{"compound": "α-cristobalite SiO2(101) with 4.9 single silanols per nm²", "system": "band of the rock of CH3 bonded to In (the higher in wavenumber of 2 such; 2 modes per cell) at the reacting site after the step Hf-O-H* + InMe3 → Hf-O-InMe2* + CH4 (earlier: HfCl4 binds at O-H and loses Cl as HCl, then H2O replaces the grafted group's Cl with OH, releasing HCl (three times)), 1.6 nm² cell", "method": "r²SCAN+rVV10", "remark": "not checked against measurements; the product may have lower forms", "IIR per cell (E ⊥ surface) [km/mol]": 32}